| formula | case | functional | remark | shortest distance across the site, Si-Si (charge state 0) [Å] |
|---|---|---|---|---|
| regular Si-Si bond near the SiO₂/Si(110) interface (model 2) | 1.8 Å inside Si, measured from interface 2, 1 O + 3 Si bonded | HSE06 hybrid DFT | one site in one model | 2.32 |